Calculated properties

crystal & symmetry & case & method & remark & result \\
\hline
Hg3SSeTe & P3m1 & - & DFT-PBE & without LO-TO splitting & highest zone-center phonon 227 cm-1 \\
ordered Ba0.5Sr0.5ZrO3 & Fm-3m & - & DFT-PBEsol & - & volume 14.4 Å³/atom \\
MgIn2Te4 & I-4 & on the lattice of CdIn2Te4 & DFT-HSE06 & - & theoretical band gap 1.89 eV \\
ZrFe2SrO6 & P4/mmm & at 16 GPa & DFT-HSE06 & - & largest spin moment on one atom 0.870 μB \\